Computed values

Calculations on Ba₇Bi₃O₂ (space group I4/mmm, No. 139) with r2SCAN+rVV10 yield a shear modulus of 19 GPa and a Young's modulus of 49 GPa.